Computed values

crystal  symmetry  system  method  remark  result
Pt3AgCu2Al2  Pmmm  -  r2SCAN+rVV10  -  density of electronic states g(E) within roughly 0.2 eV on either side of the Fermi level 0.224 states/eV per atom
silicon diselenide (SiSe₂)  P-3m1, no. 164  uniaxially strained by -3% along [11-20], zero transverse strain  LDA  doubtful: the gap is so narrow that the bands may be crossed or inverted  calculated lowest direct band-gap energy E_dir 1.047 eV
F₆FeMn  R-3, no. 148  with the lattice vectors of MnNiF₆  r²SCAN  -  density of electronic states g(E) within roughly 0.2 eV on either side of the Fermi level 0.436 states/eV per atom; spin polarisation of the electronic states near the Fermi level 98.47 %; largest local spin magnetic moment μ_spin 4.130 μB
SrIrNi  Imma  -  r²SCAN  -  atomic volume 18 Å3/atom
BrI₃Na₂Sn  I4mm, no. 107  pressure: 6 GPa  N12  doubtful: the k-mesh, or the interpolation on it, may be too coarse  electron effective mass m* 0.17 m0
AgGa₂Mg₆  P-62m, no. 189  with the lattice vectors of Mg₆CuGa₂  HSE  -  density of electronic states g(E) within roughly 0.2 eV on either side of the Fermi level 0.311 states/eV per atom
InRuNi2C  P4/mmm  -  PBEsol+DMFT  -  highest long-lived on-site d-electron moment in the paramagnetic (PM) phase 0.133 μB; largest instantaneous d-electron local moment 1.502 μB; mass enhancement factor 1.250
AlGa₄P₅  I-4m2, no. 119  pressure: 4.5 GPa  GGA-PBEsol  doubtful  refractive index n (λ = 193 nm) 1.182
La₂Pd₃Sb₄Zn  P-4m2, no. 115  with the lattice vectors of La₂Ni₃ZnSb₄  GGA-PBEsol  -  density of electronic states g(E) within roughly 0.2 eV on either side of the Fermi level 0.324 states/eV per atom
Ge₃NiY₂  P6/mmm, no. 191  +3% (11-20) biaxial strain  vdW-DF-cx  -  density of electronic states g(E) within roughly 0.4 eV on either side of the Fermi level 0.406 states/eV per atom
Cd₆SSe₂Te₃  Pmm2, no. 25  -  Stillinger-Weber (force field)  -  VRH shear modulus G 24.96 GPa; Young's modulus (Voigt–Reuss–Hill average) 63.80 GPa; ν_H 0.278; polycrystalline longitudinal sound velocity 3.769 km s⁻¹; transverse acoustic velocity v_T in polycrystalline form 2.089 km s⁻¹; θ_D from the mean sound velocity 222.5 K
GeMnSc  P4/nmm, no. 129  -  r²SCAN  doubtful  c44 65.15 GPa; element-resolved orbital moment for the most magnetic element 0.009 μB; ν_H 0.202; polycrystalline longitudinal sound velocity 5.842 km s⁻¹; transverse acoustic velocity v_T in polycrystalline form 3.569 km s⁻¹; θ_D from the mean sound velocity 448.9 K